Computed values

* Sr₈O₇S [Fm-3m], temperature: 300: Boltzmann equation in PET-MAD, on a structure that the potential relaxed and DFT didn't four-phonon scattering fraction for heat-carrying phonons at 300 K (BTE, MLIP) 13.1 %, phonon mean free path at 50% cumulative lattice thermal conductivity at 300 K (BTE, machine-learning potential) 21.3 nm, κ_lat (a axis, 300 K, MLIP-BTE) 2.84 W/m·K, MLIP-BTE κ_l ∥ b at 300 K 2.84 W/m·K, κ_L,c(300 K) from MLIP + phonon BTE 2.84 W/m·K